Simulation summary

* RbTaB2O6 (space group Pmn2_1): DFT-r2SCAN single-particle level of the hole polaron measured from the VBM 2.81 eV, STH binding energy 1.113 eV
* α-cristobalite silicon dioxide: DFT-r2SCAN single-particle level of the hole polaron measured from the VBM 1.87 eV, STH binding energy 0.60 eV
* AgZn2BO4 (space group I-42m): r2SCAN+rVV10 single-particle level of the hole polaron measured from the VBM 1.17 eV, STH binding energy 0.41 eV
* O3-NaScO2: DFT-r2SCAN single-particle level of the hole polaron measured from the VBM 1.36 eV, STH binding energy 0.361 eV
* SiTeS (space group P21/c): r2SCAN+rVV10 single-particle level of the hole polaron measured from the VBM 0.72 eV, STH binding energy 0.20 eV
* α-Cs2MoO4 (space group Pnma): DFT-r2SCAN single-particle level of the hole polaron measured from the VBM 2.72 eV, STH binding energy 0.89 eV
* Ge5F12 (space group P2_1/c): r2SCAN+rVV10 single-particle level of the hole polaron measured from the VBM 3.45 eV, STH binding energy 1.511 eV
* Ba3OTe2 (space group Pnma): r2SCAN+rVV10 single-particle level of the hole polaron measured from the VBM 0.47 eV, STH binding energy 0.084 eV
* SrHf(BO3)2 (space group R-3): r2SCAN+rVV10 single-particle level of the hole polaron measured from the VBM 2.23 eV, STH binding energy 0.869 eV
* farringtonite tribasic magnesium phosphate: DFT-r2SCAN single-particle level of the hole polaron measured from the VBM 2.79 eV, STH binding energy 1.017 eV
* α-SrSiO3 (space group C2/c): DFT-r2SCAN single-particle level of the hole polaron measured from the VBM 2.38 eV, STH binding energy 0.90 eV
* Mg5SeS4 (space group I4/mmm): DFT-r2SCAN single-particle level of the hole polaron measured from the VBM 0.61 eV, STH binding energy 0.03 eV
* rubidium metavanadate (RbVO3) (space group Pbcm): DFT-r2SCAN single-particle level of the hole polaron measured from the VBM 1.64 eV, STH binding energy 0.67 eV
* BiCd2VO6 (space group Cmc2_1): DFT-r2SCAN single-particle level of the hole polaron measured from the VBM 0.84 eV, STH binding energy 0.299 eV
* GeSiS4 (space group I-4): DFT-r2SCAN single-particle level of the hole polaron measured from the VBM 0.69 eV, STH binding energy 0.08 eV
* orthorhombic perovskite strontium hafnate (space group Pnma): DFT-r2SCAN single-particle level of the hole polaron measured from the VBM 1.60 eV, STH binding energy 0.55 eV, depth of the self-trapped hole level on O 1.60 eV
* NaGe2N3 (space group Cmc2_1): DFT-r2SCAN single-particle level of the hole polaron measured from the VBM 1.17 eV, STH binding energy 0.42 eV
* monoclinic barium orthotitanate: DFT-r2SCAN single-particle level of the hole polaron measured from the VBM 2.04 eV, STH binding energy 0.72 eV, depth of the self-trapped hole level on O 2.04 eV
* strontium pyrotantalate (Sr2Ta2O7) (space group Cmcm): DFT-r2SCAN single-particle level of the hole polaron measured from the VBM 2.41 eV, STH binding energy 0.71 eV
* Sc2GeO5 (space group C2/c): DFT-r2SCAN single-particle level of the hole polaron measured from the VBM 2.03 eV, STH binding energy 0.75 eV
* La6MoO12 (space group R-3): DFT-r2SCAN single-particle level of the hole polaron measured from the VBM 1.92 eV, STH binding energy 0.69 eV, depth of the self-trapped hole level on O 1.92 eV
* Rb2CuTaS4 (space group Fddd): DFT-r2SCAN single-particle level of the hole polaron measured from the VBM 0.61 eV, STH binding energy 0.19 eV
* MgTeO4 (space group P2/c): DFT-r2SCAN single-particle level of the hole polaron measured from the VBM 1.85 eV, STH binding energy 0.70 eV
* calcite-type cadmium carbonate: r2SCAN+rVV10 single-particle level of the hole polaron measured from the VBM 1.24 eV, STH binding energy 0.45 eV